First-principles data

formula, space group, system, method, remark, result
tetragonal BaTiO3, P4mm, Mo dopant on a Ba site (Mo(Ba)), r²SCAN with HSE06 band edges, "further charges may be stable; By its imaginary polar vibration the perfect crystal would distort at 0 K, and these numbers are for the undistorted form", "zero-phonon line for hole capture in charge state +3 1.89 eV; dFC (hole capture, initial charge state +3) 0.74 eV; ⟨ħω⟩ (h⁺ capture, initial q = +3) 69 meV; lower bound on the Huang–Rhys factor S for hole capture in charge state +3 10.7; classical barrier height Eb for nonradiative h⁺ capture at q = +3 0.45 eV; luminescence band maximum for radiative capture of a hole by the defect with charge +3 1.15 eV"
I-Cu2WS4, I-42m, Mg dopant on a Cu site (Mg(Cu)), r²SCAN+rVV10 with HSE06 band edges, -, "zero-phonon line for hole capture in charge state 0 1.43 eV; dFC (hole capture, initial charge state 0) 0.02 eV; luminescence band maximum for radiative capture of a hole by the defect with charge 0 1.41 eV; 300 K emission peak width (FWHM) for capture of a VBM hole by the 0 charge state 0.08 eV"